We ran r2SCAN on CoIrMo₂ [Pmm2, #25] and found that its EFG Vzz (Ir) is -4.90 ×10²¹ V/m² and its EFG asymmetry (Ir) is 0.67.

We ran r2SCAN + SOC on KMnInF6 [P-31c] and found that its orbital magnetic moment of manganese with spins along c is 0.002 μB and its orbital moment μL of Mn with magnetisation parallel to [1 1̄ 0] is 0.002 μB.